{"formula": "InSbGeTe4", "sg": "R3m, No. 160", "case": "2D sheet, 1-layer", "xc": "SCAN", "remark": "doubtful", "ionization energy [eV]": 4.88}
{"formula": "TiPdAu2", "sg": "Pmmn", "case": "(100) surface, 4.7 Å film", "xc": "DFT-PBEsol", "DOS near EF (about ±0.2 eV) [states/eV per atom]": 0.655}